First-principles data

crystal  space group  system  theory  substitution energy E_sub [eV]
In2PSb  R3m  Si substituting for In (next to 3 P and 1 Sb), 1 in 14  DFT (PBE)  1.31